Calculated properties

HSE06 on r2SCAN geometries (VASP) gives P_Si at the (4,4) quadruple Shockley stacking fault (4SSF) on (0001) in SiC (P6_3mc) (4H, Zhdanov indices toward the Si-face, defect charge +1, vs. its bulk cubic site on the low-energy side of the polar SF) (remark: not checked against measurements; uncertain by about 0.01 eV from the potential step across the fault) a site energy at 0.9 Å from the fault center toward the anion face (hexagonal stacking) of 0.174 eV, a relative energy of the site with local cubic stacking 1.6 Å from the fault midplane on the cation-face side of 0.123 eV and a segregation energy E_seg (negative if favorable) in locally cubic stacking, 3.5 Å from the fault center on the anion-face side of 0.099 eV. HSE06 on r2SCAN geometries (VASP) gives Ge-site Ti substitution at the I3 (T2) fault lying in the (0001) plane of Ge (P6_3/mmc) (net charge 0, measured from its energy on the bulk site) (remark: not checked against measurements) an E_site at d = 1.2 Å from the fault center (hexagonal layer) of 0.081 eV, an E_site at d = 2.1 Å from the fault center (cubic layer) of 0.113 eV and an E_site at d = 5.3 Å from the fault center (hexagonal layer) of 0.065 eV. PBEsol on rescaled r2SCAN geometries (VASP) gives Au-site Te at the (111) ISF in Au (Fm-3m) (bulk site taken as the zero of energy) (remark: not checked against measurements) an E_site at d = 1.2 Å from the fault center (hexagonal layer) of -0.147 eV and an E_site at d = 3.6 Å from the fault center (cubic layer) of -0.072 eV. PBEsol on rescaled r2SCAN geometries (VASP) gives Sn substituting for B at the (111) coherent twin boundary in BAs (F-43m) (rotation-type twin, net charge +1, vs. the equivalent bulk site on whichever side of the polar fault is lower in energy) (remark: not checked against measurements; uncertain by about 0.005 eV from the potential step across the fault) a site energy at 1.1 Å from the fault center toward the anion face (hexagonal stacking) of -0.129 eV and a relative energy of the site with local cubic stacking 1.7 Å from the fault midplane on the cation-face side of -0.054 eV. RPBE on rescaled r2SCAN geometries (VASP) predicts that interstitial O at the intrinsic stacking fault on (111) in Ag (Fm-3m) (relative to its lowest site in the bulk) (remark: not checked against measurements) has a relative energy of the site adjacent to 6 silver atoms at a distance of 0.0 Å from the middle of the fault of -0.142 eV. PBEsol on rescaled r2SCAN geometries (VASP) predicts that Al-site Y at the (111) ISF in Al (Fm-3m) (bulk site taken as the zero of energy) (remark: not checked against measurements) has an E_site at d = 1.2 Å from the fault center (hexagonal layer) of -0.252 eV and an E_site at d = 3.5 Å from the fault center (cubic layer) of -0.144 eV. r2SCAN (VASP) predicts that Ti_Ga at the (110) APB in GaAs (F-43m) (boundary with a lateral offset from the ideal structure, +1 charge state, energy at its bulk site set to zero) (remark: not checked against measurements) has a relative energy of the site adjacent to 1 Ga and 3 As atoms at a distance of 0.9 Å from the middle of the fault of 0.604 eV, a relative energy of the site adjacent to 4 arsenic atoms at a distance of 3.0 Å from the middle of the fault of -0.041 eV, a relative energy of the site adjacent to 4 arsenic atoms at a distance of 5.0 Å from the middle of the fault of -0.036 eV and a relative energy of the site adjacent to 4 arsenic atoms at a distance of 7.0 Å from the middle of the fault of 0.008 eV. PBEsol on rescaled r2SCAN geometries (VASP) gives Al-site Tl at the (111) ISF in AlN (F-43m) (net charge 0, measured from its energy on the bulk site) (remark: not checked against measurements) a relative energy of the site with local hexagonal stacking 0.3 Å from the fault midplane on the cation-face side of 0.256 eV, a site energy at 2.2 Å from the fault center toward the anion face (hexagonal stacking) of 0.091 eV and a segregation energy E_seg (negative if favorable) in locally cubic stacking, 4.7 Å from the fault center on the anion-face side of -0.003 eV.